Calculated properties

Experiment gives RuO2 (P42/mnm) a work function of 5.1 eV. According to HSEsol, the (110) surface of RuO2 (P42/mnm) (9.5 Å film) has a WF of 5.97 eV. At the r²SCAN+D3(BJ) level, the cubic BaPdGe(001) surface (#198) (10.1 Å film) shows a surface energy of 1.10 J/m2.